DFT results

Within DFT-PBE, monoclinic Pb$_2$CdMgO$_4$ (Pm, No. 6) ([001], [010] shear strain component = +1.8%) is found to have an energy relative to the unstrained cell of 0.203 meV/atom and a shear stress of 0.168 GPa.
Within DFT (LDA), monoclinic RbCsBr$_8$ (Pc, No. 7) (at the lattice parameters of CsRbI$_8$) is found to have a computed band gap of 1.8 eV.
CaCu5-type LaCo5 (P6/mmm) (+1% uniaxial strain along [1-100], other dimensions held) was studied in DFT-PBEsol, where its mean distance to the nearest neighbour equals 2.503 Å, its shortest distance from Co to its first shell of neighbours equals 2.426 Å and its longest distance from Co to its first shell of neighbours equals 2.491 Å.
Within revTPSS, orthorhombic CoRu$_3$ (Pmm2, No. 25) (at the lattice parameters of Ru$_3$Rh) is found to have a net magnetic moment of 0.2 μB/atom.